Simulation summary

- La₂Ti₂O₇ (Cmc2₁): HSE calculated least direct gap 4.71 eV, density 5.80 g/cm³, energy above competing phases 8 meV/atom [lab value: La2Ti2O7 (monoclinic layered perovskite, P21): density = 5.78 g/cm³ (theoretical density from unit cell); La2Ti2O7 (monoclinic perovskite, P21): band gap = 3.8 eV]
- Ba₂₄Sc₂₃SbO₆₀ (Pm): r²SCAN volume 15.7 Å³ per atom
- HfW₁₅Ru₄₈ (Fmm2): r²SCAN energy of formation -0.06 eV per atom
- Ho₈Cr₇TaO₃₂ (I4̄2m): r2SCAN+U energy of formation -2.91 eV per atom
- Zr4FeCo (I422): r²SCAN energy of formation -0.07 eV per atom
- TiSn2O6 (P42/mnm): r2SCAN+rVV10 calculated band gap 2.24 eV
- MgMnTi2O6 (R3), neutral Ti vacancy, Ti-rich: r2SCAN+U defect formation energy 9.58 eV
- BaRh₂Si₉ (C2/c): G0W0@r2SCAN (with r2SCAN's spin-orbit coupling added) calculated least direct gap by G0W0 with spin-orbit coupling 0.53 eV, calculated excess of the least direct gap over the band gap by G0W0 with spin-orbit coupling 0.17 eV
- Ni₅Pd₄ (I4/mmm): r²SCAN largest atomic moment 0.98 μB, magnetisation 0.56 T, size of the spin polarisation at Fermi level 78 %, lead of parallel spins over the best other order 63 meV per magnetic atom
- Hf₂₄Ta₂₄N₂₄Cl (Fmm2), treated as non-magnetic: r²SCAN energy of formation -1.17 eV per atom
- ThTi2O6 (C2/m), (10-1) surface: r2SCAN+rVV10 surface energy 1.09 J/m²
- AgMnF₄ (P2₁/c): HSE calculated least direct gap 3.14 eV
- Ba₂ZnN₂ (I4/mmm), point defect O_N: the study of a defect (r2SCAN+rVV10, against HSE06's band edges) defect's formation energy in mid-gap, under the growth that favours it 0.41 eV
- Ag₂AlBS₄ (I4̄): r²SCAN density 4.25 g/cm³, energy above competing phases 28 meV/atom, cohesive energy 4.03 eV/atom
- P₄O₈ (C2/c): an optimally tuned hybrid (PBE-based) calculated excess of the least direct gap over the band gap, by the optimally tuned hybrid 0.02 eV, tuned share of exact exchange at short range 44.2 %, spread of the Wannier function that it's tuned on 1.86 Å²
- Ba₂P₂Se₆ (P2₁/c): an optimally tuned hybrid (PBE-based, with a spin-orbit correction) calculated excess of the least direct gap over the band gap, by the optimally tuned hybrid 0.05 eV
- Ba2SrUO6 (P21/c): r²SCAN calculated band gap 2.51 eV
- Sr₂NiGe₃ (Fmmm), (111) surface plane, different cut, spin-unpolarized: r²SCAN work function 3.42 eV
- PdInSb (F-43m): r2SCAN+rVV10 shear modulus 24 GPa, Young's modulus 67 GPa
- ZnSiAsP (Cc), (110) surface: r²SCAN surface energy 0.96 J/m²
- Hf₇WN₈ (Fm3̄m): r2SCAN+rVV10 bulk modulus 297 GPa
- TaN (P-62m): GGA-PBEsol density 14.44 g/cm³, energy above competing phases -92 meV/atom, states at Fermi level 0.09 per eV per atom [lab value: density = 14.1 g/cm³ (hexagonal, directly measured, not X-ray density)]
- Ti₁₂SnSb₃ (Pmmm), (212) surface plane: r²SCAN surface energy 1.59 J/m²
- CuZn₃O(PO₄)₂ (C2/m), (111̄) surface plane: r²SCAN surface energy 0.58 J/m²